First-principles data

At the HSE06 hybrid DFT level, monoclinic LiAs₃O₈ [P2₁/c, No. 14] shows a calculated lowest direct bandgap of 3.10 eV, a bandgap calculated with spin–orbit coupling (SOC) of 3.10 eV, a mass density of 5.49 g/cm³ and a formation energy with respect to competing phases of 63 meV/atom.
According to r2SCAN+U, triclinic V₂AuO₆ [P1̄, No. 2] (element: O) has an E_f(V_O) at the surface of 2.74 eV.